Simulation summary

Within DFT-r2SCAN, an O atom (bonded to 2 In and 1 Zn; 2.88 Å from the defect) at interstitial H (charge -1; as H on metal; nearest metals Zn at 1.7 Å, Zn at 1.7 Å, Zn at 2.6 Å, Zn at 2.8 Å and Zn at 3.3 Å) in amorphous InGaZnO<sub>4</sub> (a-InGaZnO<sub>4</sub>) (remark: not checked against measurements; a learned potential made the glass; usually not the lowest form at this charge; includes a lasting rearrangement of the glass; without the cell's charged background, about 0.2 eV higher per unit of positive charge; with the core hole its sign may differ) is found to have an initial-state ΔBE(O 1s) vs. the O mean in the defect-free film of -0.42 eV and an initial-state O 1s core-level shift (CLS) from the same atom's binding energy in the pristine structure of -0.01 eV.